Simulation summary

Formula & Symmetry & Case & Functional & Workfunction [eV] \\
\hline
Y2Rh3Ga5 & Ibam & (011) surface & r2SCAN meta-GGA & 4.05 \\